Simulation summary

formula; space group; case; theory; remark; total magnetic moment per atom [μB per atom]
MnNi2Cl6 (manganese nickel chloride); C2/m; freestanding sheet, 2 layers; vdW-DF-cx; -; 1.00
L12 Fe3Pt(111) slab; -; 8.6 Å film; PW91; -; 2.18
NiO8ICl; R3; freestanding sheet, 1 layer; r2SCAN; -; 0.18
WReS2Te2; Pm; -; vdW-DF; -; 0.00
NiAs-type chromium monoantimonide(10-10) slab; -; 3.4 Å film; PBE; -; 1.55
MnFePdNi; P4mm; (110) surface, 7.6 Å film; PBEsol; -; 1.92
CrFe2 intermetallic; P-3m1; (10-10) surface plane, 10.3 Å film; PBEsol; -; 1.30
Fe3CoB2 (iron cobalt boride); Fmm2; (110) surface plane, 5.3 Å film; LDA; -; 1.08
HfVO4; P21/c; -; r2SCAN; -; 0.17
BaCr2As2 (barium chromium arsenide); I4/mmm; -; PBE; not the ground state; 0.91
HfNbTi2O8 (hafnium niobium titanium oxide); Cmm2; -; HSE06; -; 0.08
RhCo intermetallic; Pmmn; (100) surface plane, 6.5 Å film; optB88-vdW; -; 1.10